Simulation summary

| crystal | space group | theory | remark | computed band gap [eV] | experiment |
|---|---|---|---|---|---|
| CaSc2Cu9 | R-3m | DFT (r2SCAN) | - | 0.00 | - |
| Sn₂CeRbCl₈ | C2/m | hybrid DFT (HSE06) | - | 4.30 | - |
| AgCd2ZnF8 | P-1 | hybrid DFT (HSE06) | - | 2.87 | - |
| Pb₂BaS₃ | Immm | r2SCAN+rVV10 | - | 1.86 | - |
| Ca8AgN4 | I4/m | DFT (r2SCAN) | - | 0.00 | - |
| W₁₄Na₅O₄₄ | P-1 | hybrid DFT (HSE06) | - | 0.00 | - |
| HfPt5 | Cmmm | DFT (r2SCAN) | - | 0.00 | - |
| ErLiCs₂Br₆ | R-3m | hybrid DFT (HSE06) | 4f levels left out | 5.47 | - |
| C11H15BF2 | P-1 | hybrid DFT (HSE06) | - | 4.20 | - |
| 2H-WSe₂ | - | hybrid DFT (HSE06) | - | 1.50 | band gap = 1.2 eV (2H, bulk, indirect) |
| β-Cs₂SO₄ | - | hybrid DFT (HSE06) | - | 7.02 | - |
| BiMgO₅P | P2₁/c | hybrid DFT (HSE06) | - | 5.36 | - |
| Ag₂SrSb₂ | P4/nmm | r2SCAN+rVV10 | - | 0.00 | - |
| ordered GdOI₀.₅Cl₀.₅ | P4mm | hybrid DFT (HSE06) | - | 4.64 | - |
| RbMnZrF7 | Cmcm | hybrid DFT (HSE06) | - | 6.01 | - |
| C₁₆H₂₄N₆O₂₂ | P-1 | hybrid DFT (HSE06) | - | 3.94 | - |
| ZnRuO4 | P2/c | hybrid DFT (HSE06) | - | 1.17 | - |
| VCoTe₂ | P2₁/c | hybrid DFT (HSE06) | - | 0.39 | - |
| V₂NbRbO₈ | Pnma | DFT (r2SCAN) | - | 2.98 | - |
| MgBiS₂Br | C2/m | DFT (r2SCAN) | - | 2.64 | - |
| ZnRbPS₄ | P2₁/m | hybrid DFT (HSE06) | - | 3.21 | - |
| C₁₂H₁₀CrO₃S | P2₁ | hybrid DFT (HSE06) | - | 4.11 | - |
| V6O7F5 | P1 | hybrid DFT (HSE06) | - | 1.14 | - |
| AgMnF5 | C2/c | hybrid DFT (HSE06) | - | 0.00 | - |
| scheelite-type Mo₂YLiO₈ | I-4 | hybrid DFT (HSE06) | - | 4.62 | - |
| CaCsH₂F | P4/mmm | hybrid DFT (HSE06) | - | 4.20 | - |
| In2Ga5Al | P-1 | DFT (r2SCAN) | - | 0.00 | - |
| NpNiLaO₆ | P-31c | r2SCAN+U | - | 1.19 | - |
| RbSe₆ | C2/c | hybrid DFT (HSE06) | - | 0.00 | - |
| Pd₆MnMg | P4/mmm | DFT (r2SCAN) | - | 0.00 | - |
| Ce₄OS₆ | P6₃mc | hybrid DFT (HSE06) | - | 0.00 | - |
| La2Rh3AgGe4 | P-4m2 | hybrid DFT (HSE06) | - | 0.00 | - |